Calculated properties

PBEsol on r2SCAN geometries run on orthorhombic Ni2Si (Pnma), beryllium impurity atoms dissolved, chemical-potential range limited by precipitation of the pure elements or by vacancies forming spontaneously, without other compounds as competing phases (remark: the same calculation in r2SCAN missed its lab check) finished: equilibrium activation energy of diffusion by Ni vacancies, from its most stable site (Ni-rich) = 4.55 eV, equilibrium activation energy of diffusion by Ni vacancies, from its most stable site (Si-rich) = 1.51 eV